Calculated properties

Compound; System; Theory; Remark; Enthalpy change of the reaction at 298 K [eV]
the reaction MoF5(g) + 5/6 B2H6(g) → Mo(s) + 5/3 BF3(g) + 5/2 H2(g); -; ωB97M(2) with measured sublimation enthalpies; the same calculation in ωB97M-V missed its lab check; -5.99
reaction WCl5(g) + 2 SiCl4(g) + 13/2 H2(g) → WSi2(s) + 13 HCl(g); -; ωB97M-V with measured sublimation enthalpies and rev-vdW-DF2's formation energy of the solid; this method missed its lab check; 4.88
reaction Rh(EtCp)(cod)(g) + 39/2 HCHO(g) → Rh(s) + 39/2 CO(g) + 15 CH4(g); cod: 1,5-cyclooctadiene; CCSD(T) with measured sublimation enthalpies; -; -13.59
the reaction Ir(EtCp)(cod)(g) + 9/2 CH3CH2OH(g) → Ir(s) + 9/2 CH3CHO(g) + 15/2 C2H4(g); cod: 1,5-cyclooctadiene; ωB97M-V with measured sublimation enthalpies; this method missed its lab check; 5.82
reaction Ti(CH3CH(CH3)O)4(g) + 2/3 Si3H8(g) → TiSi2(s) + 4 CH3C(CH3)O(g) + 14/3 H2(g); -; ωB97M(2) with measured sublimation enthalpies and rev-vdW-DF2's formation energy of the solid; the same calculation in ωB97M-V missed its lab check; 4.15
the reaction RuCl2(CO)3(g) + 1/3 Al(CH3)3(g) → Ru(s) + 1/3 AlCl3(g) + CH3Cl(g) + 3 CO(g); -; CCSD(T) with measured sublimation enthalpies; -; 0.18
reaction Co(Me-amd)2(g) + Si2H6(g) → CoSi2(s) + 2 CH3NC(CH3)NCH2(g) + 4 H2(g); Me-amd: N,N'-dimethylacetamidinate; ωB97M(2) with measured sublimation enthalpies and rev-vdW-DF2's formation energy of the solid; the same calculation in ωB97M-V missed its lab check; -0.26
Ni(CH₂CHCH₂)₂(g) + 2 SiH₄(g) → NiSi₂(s) + 3 C₂H₂(g) + 6 H₂(g); -; CCSD(T) with measured sublimation enthalpies and rev-vdW-DF2's formation energy of the solid; -; 3.74
the reaction 2 Rh(acac)3(g) + 15/2 Al(CH3)2Cl(g) → Rh2Al5(s) + 5/2 AlCl3(g) + 6 CH3CHCH2(g) + 6 C2H4(g) + 3/2 C2H2(g) + 12 CO(g) + 12 H2(g); acac: acetylacetonate; ωB97M-V with measured sublimation enthalpies and rev-vdW-DF2's formation energy of the solid; this method missed its lab check; 17.08
reaction Al(CH3CH(CH2)CH3)3(g) + Rh(CH2CHCH2)(CO)2(g) → RhAl(s) + 3 CH3C(CH2)CH3(g) + 1/2 CH3CHCH2(g) + 1/2 CH2CCH2(g) + 2 CO(g) + 3/2 H2(g); -; ωB97M-V with measured sublimation enthalpies and rev-vdW-DF2's formation energy of the solid; this method missed its lab check; 0.37
reaction MoI4(g) + Si3H8(g) → MoSi2(s) + SiI4(g) + 4 H2(g); -; CCSD(T) with measured sublimation enthalpies and rev-vdW-DF2's formation energy of the solid; -; -4.74
reaction 4 [Al(N(CH3)2)3]2(g) + RuCl2(CO)3(g) → RuAl6(s) + 2 AlCl(g) + 12 HN(CH3)2(g) + 12 CH3NCH2(g) + 3 CO(g); -; ωB97M(2) with measured sublimation enthalpies and rev-vdW-DF2's formation energy of the solid; the same calculation in ωB97M-V missed its lab check; 28.85